First-principles data

formula  space group  case  method  remark  result
InGa4As5  I-4  -  r2SCAN  -  average volume per atom 24 Å^3/atom
LiCaP  P-62m  -  LDA  doubtful: it includes the strain energy of another functional's geometry  formation energy from the elements -1.1 eV atom⁻¹
rhombohedral SnSrO2  R3m, #160  -  PBE  -  theoretical direct band gap 2.440 eV
orthorhombic Ti2PbBaO6  Pmm2, #25  +3% biaxial (001) strain at constant perpendicular cell length  PBEsol  -  average nearest-neighbor distance 2.059 Å; shortest Ba nearest-neighbour distance 2.798 Å; distance from barium to the furthest atom in its first coordination sphere 3.004 Å
tetragonal LaNaAsI  P4/mmm, #123  -  PBE  -  lowest q = 0 optical phonon frequency ν_opt (minus sign if imaginary) 21.42 cm-1
orthorhombic ordered SnS0.8Se0.2  Immm, #71  -  PBE  -  average volume per atom 26 Å^3/atom
tetragonal HgCa2H6  I4/mmm, #139  -  r2SCAN  -  average volume per atom 11 Å^3/atom
monoclinic NiMgPd2O4  C2/m, #12  -  r2SCAN  -  theoretical band gap 0.0 eV